Simulation summary

O6PbSrTi2 (No. 107), substitutional Nb impurity at the Ti site, sublattice concentration 1/6 by PBE (remark: doubtful) => substitution energy 1.27 eV
AlAsGaSb (No. 160), substitutional Si impurity at the Sb site, sublattice concentration 1/7 by PBEsol+D3(BJ) (remark: doubtful: it includes the strain energy of another functional's geometry) => substitution energy 0.63 eV
CN3Zr4 (No. 166), substitutional Nb impurity at the Zr site (next to 3 C and 3 N), sublattice concentration 1/16 by r²SCAN+rVV10 (remark: doubtful: it includes the strain energy of another functional's geometry) => substitution energy 1.25 eV
Pt2GeSi (Pm), Sb substituting for Ge (site 4 of 4), 1 in 8 by PBEsol => substitution energy 1.01 eV
BaPtSb (P-6m2), Bi substituting for Sb, 1 in 8 by PET-OMat-S (machine-learned potential) => substitution energy 0.61 eV
VMoN2 (P-3m1), W substituting for Mo (site 2 of 2), 1 in 8 by PET-OMat-S (machine-learned potential) => substitution energy 0.26 eV
Al12Nb3Ta (No. 47), substitutional Ti impurity at the Nb site (site 2 of 2), sublattice concentration 1/6 by PBE => substitution energy 0.12 eV
N3TiZr2 (No. 139), substitutional Hf impurity at the Zr site, sublattice concentration 1/10 by SevenNet-0 (machine-learned potential) => substitution energy -0.33 eV
orthorhombic barium dihydride, substitutional Sc impurity at the Ba site, sublattice concentration 1/8 by MACE-MPA-0 (machine-learned potential) => substitution energy 0.81 eV
STe4Zn5 (No. 160), substitutional Ga impurity at the Zn site (site 2 of 5), sublattice concentration 1/20 by BLYP+D3 (remark: doubtful: it includes the strain energy of another functional's geometry) => substitution energy 0.29 eV
ScCu2InO4 (P-3m1), Sn substituting for In, under -1% of biaxial strain in the (0001) plane, 1 in 4 by PBEsol => substitution energy 0.69 eV
Al8BaSr (No. 12), substitutional In impurity at the Al site (site 3 of 3), sublattice concentration 1/24 by PBE+D3(BJ) (remark: doubtful: it includes the strain energy of another functional's geometry) => substitution energy 0.00 eV
CNTi2 (No. 123), substitutional Se impurity at the C site, sublattice concentration 1/8 by MACE-MPA-0 (machine-learned potential) => substitution energy 2.73 eV
SnTe4Zr (No. 164), substitutional Ga impurity at the Sn site, sublattice concentration 1/4 by PBE+D3(BJ) => substitution energy 0.08 eV
Al3As3BiGa (No. 160), substitutional Sn impurity at the Ga site, sublattice concentration 1/4 by PET-OMAD-S (machine-learned potential) => substitution energy 0.79 eV
Hf2ZrC3 (P-3m1), P substituting for C (next to 3 Hf and 3 Zr), 1 in 12 by revPBE (remark: doubtful: it includes the strain energy of another functional's geometry) => substitution energy 0.43 eV
Al8Cu3Ru (No. 21), substitutional Zn impurity at the Cu site (site 2 of 3), sublattice concentration 1/9 by PBEsol (remark: doubtful: it includes the strain energy of another functional's geometry) => substitution energy 0.44 eV
AlGa2N3 (No. 71), substitutional Zr impurity at the Ga site, sublattice concentration 1/10 by PBE (remark: doubtful: it includes the strain energy of another functional's geometry) => substitution energy -2.18 eV
3C-SiC (F-43m), P substituting for Si, 1 in 16 by PBEsol (remark: doubtful) => substitution energy 1.48 eV
GeSiTa2 (No. 44), substitutional Bi impurity at the Si site, sublattice concentration 1/8 by rev-vdW-DF2 (remark: doubtful: it includes the strain energy of another functional's geometry) => substitution energy 2.49 eV
WMoN2 (P-3m1), Hf substituting for W, 1 in 9 by PBEsol (remark: doubtful) => substitution energy -2.28 eV
GeMoSi3W (No. 99), substitutional Pb impurity at the Mo site, sublattice concentration 1/4 by MACE-MPA-0 (machine-learned potential) => substitution energy 6.59 eV
Heusler ScCu2In (Fm-3m), Pb substituting for In, 1 in 8 by PET-MAD-S 1.6 (machine-learned potential) => substitution energy 0.56 eV
B2 BeCo, substitutional Ga impurity at the Be site, sublattice concentration 1/16 by SevenNet-l3i5 (machine-learned potential) => substitution energy 0.58 eV